Simulation summary

With HSE, we obtain for vanadium (V, which isn't a vacancy) on C's site in C (space group Fd-3m) (charge 0, spin 1/2, about D2d symmetry, nucleus: C with 4 C at 1.53 to 1.55 Å, 4.37 Å from the atom with the most spin, mean of 8 alike) a carbon-13 contact hyperfine coupling of 0.72 MHz, a b(¹³C) (where A∥ = a + 2b) of 0.23 MHz and a Voronoi spin population of the atom of 0.000 electrons. Calculations on P on Si's site next to a vacancy of C in 3C-SiC (space group F-43m) (3C polytype, charge 0, spin 1/2, about Cs symmetry, nucleus: C with 4 Si at 1.88 to 1.91 Å, 4.79 Å from the atom with the most spin, mean of 2 alike) with PBEsol on HSE06 geometries (remark: another electronic state than HSE06's) yield a carbon-13 contact hyperfine coupling of 17.1 MHz, a b(¹³C) (where A∥ = a + 2b) of 0.88 MHz and a Voronoi spin population of the atom of 0.013 electrons.